- the aqueous cleavage of the P-O bond of [PH(O)(OH)-OPH(O)2]⁻ by water, 3 further explicit waters, in pure water, direct path with no adduct: ωB97M-V/C-PCM//B3LYP-D4 (remark: this method missed its lab check) Gibbs energy barrier at 25 °C (largest rise from the reactants or any minimum reached first) 98.3 kJ/mol, log10 of the Eyring rate per bond in s⁻¹ (25 °C, in pure water) -4.4
- the aqueous cleavage of the Si-Si bond of Si(SiH3)2(OH)-SiH3 (a cluster model of silicon) by two HF, 3 further explicit waters, etchant at 1 mol/L, its parts already together, an alternative to the lowest path found, associative path: r2SCAN-D4/SMD//B3LYP-D4 (remark: this method missed its lab check) Gibbs energy barrier at 25 °C (largest rise from the reactants or any minimum reached first) 107.5 kJ/mol